gaseous GeH2(py), name: dihydrido(pyridine)germanium / binary-encounter-Bethe (BEB) theory on G0W0 levels//ωB97X-D3(BJ) (remark: not checked against measurements) / electron energy at the peak of the ionization cross section 66 eV
gaseous SiH3(dmae), name: (2-dimethylaminoethoxy)silane / binary-encounter-Bethe (BEB) theory on G0W0 levels//ωB97X-D3(BJ) (remark: not checked against measurements) / electron energy at the peak of the ionization cross section 74 eV